[DFT-PBEsol] SiO2(101) (α-cristobalite, 4.9 single silanols/nm²), band of the bend of OH bonded to Hf and Si (one mode per cell) at the reacting site before the step O-HfBr3* + H2S → O-HfBr2(SH)* + HBr (earlier: HfBr4 binds at O-H and loses Br as HBr), cell area 1.6 nm² (remark: such values missed their lab check in r2SCAN+rVV10): vibrational frequency in the harmonic approximation = 1151 cm^-1